{"formula": "trigonal KNaTiF₆", "sg": "P312, No. 149", "case": "(101̄0) plane strained biaxially by +2%", "xc": "DD-RSH-CAM", "calculated energy band gap [eV]": 12.62}
{"formula": "monoclinic AsSeCl", "sg": "C2/m, No. 12", "case": "at 4 gigapascals", "xc": "TASK", "calculated energy band gap [eV]": 1.38}
{"formula": "hexagonal ScZr₃", "sg": "P6̄m2, No. 187", "case": "fixed YZr₃ cell", "xc": "hybrid DFT (HSE06)", "calculated energy band gap [eV]": 0.00}
{"formula": "orthorhombic RbO₂Cl", "sg": "Cmcm, No. 63", "xc": "r2SCAN+D4", "calculated energy band gap [eV]": 2.85}
{"formula": "tetragonal NbRh₃Cd₂", "sg": "P4/mmm, No. 123", "xc": "hybrid DFT (HSE06)", "calculated energy band gap [eV]": 0.00}
{"formula": "monoclinic KTlTeSe₄", "sg": "Cm, No. 8", "case": "(001) plane strained biaxially by +1.6%", "xc": "hybrid DFT (HSE06)", "calculated energy band gap [eV]": 1.39}
{"formula": "rhombohedral Sc₄Al₃N₇", "sg": "R3m, No. 160", "xc": "DFT (r2SCAN)", "calculated energy band gap [eV]": 0.70}
{"formula": "Pb4CdS3Se2", "sg": "I4mm", "xc": "r2SCAN+rVV10", "calculated energy band gap [eV]": 0.45}
{"formula": "tetragonal Cs₃Ag₂Cl₂Br₃", "sg": "I4/mmm, No. 139", "case": "under uniaxial strain of +1% in the [110] direction", "xc": "hybrid DFT (HSE06)", "calculated energy band gap [eV]": 3.54}
{"formula": "tetragonal Ca₂LaCu", "sg": "P4mm, No. 99", "xc": "hybrid DFT (HSE06)", "calculated energy band gap [eV]": 0.00}
{"formula": "cubic TaAlPt₄", "sg": "F4̄3m, No. 216", "xc": "HISS", "calculated energy band gap [eV]": 0.00}
{"formula": "monoclinic PdAlTe₄", "sg": "C2/m, No. 12", "xc": "hybrid DFT (HSE06)", "calculated energy band gap [eV]": 0.00}
{"formula": "tetragonal BaRh₂GeAs", "sg": "I4mm, No. 107", "case": "(001) plane strained biaxially by +1.5%", "xc": "HISS+SOC", "calculated energy band gap [eV]": 0.00}
{"formula": "monoclinic LaAuSe₂", "sg": "C2/m, No. 12", "case": "(001) plane strained biaxially by -3%", "xc": "M05-2X", "calculated energy band gap [eV]": 4.09}
{"formula": "tetragonal TbOs₂Si₂", "sg": "I4/mmm, No. 139", "xc": "hybrid DFT (HSE06)", "calculated energy band gap [eV]": 0.00}
{"formula": "tetragonal BeHgSi₂P₄", "sg": "I4̄, No. 82", "xc": "DFT (r2SCAN)", "calculated energy band gap [eV]": 1.46}